| compound | space group | system | method | IP [eV] |
|---|---|---|---|---|
| Cs3Sb2(NO3)3F6(100) surface | C2/c | top layer O, then O and CsNF, from the bulk band edges | DFT-HSE06 | 7.03 |